First-principles data

* cation–anion codoped Pca2₁ Hf0.5Zr0.5O2 (La on 12.5% of cation sites, F on 6.25% of anion sites), fully relaxed, one Hf14Zr14La4O60F4 SQS, uniform switching through the tetragonal P4_2/nmc structure: HSE06 on r²SCAN+rVV10 geometries (remark: the tetragonal structure is distorted) theoretical bandgap energy (at the transition state) 5.79 eV
* 6-layer stack of InSe in AbbA BccB CaaC AbbA BccB CaaC stacking, site letters run upward through the stack, cations lowercase and anions uppercase: r²SCAN+rVV10 (remark: not checked against measurements) theoretical bandgap energy 1.05 eV
* wurtzite Al0.67Sc0.33N with Ti on 2.08% of the cation sites and C on 2.08% of the anion sites, zero external stress, single Al31Sc16TiCN47 SQS cell, concerted ferroelectric switching via layered hexagonal geometry: HSE06 on r²SCAN+rVV10 geometries theoretical bandgap energy (at the transition state) 2.52 eV
* antipolar orthorhombic (Pbca) HfO2 with Zr on 75% of the cation sites, with the dopants filling adjacent cation planes in turn, normal to the polar phase's c axis, stress-free, Zr24Hf8O64 cell: HSE06 on r²SCAN+rVV10 geometries theoretical bandgap energy (counting any defect levels) 5.53 eV